1. dissociation of adsorbed Ru(CH3C(CH)C(CH2)CH3) into Ru* and CH3C(CH)C(CH2)CH3* on Ru(10-11): RPBE//rev-vdW-DF2 intrinsic activation energy of the surface step, from the adsorbed reactant 0.54 eV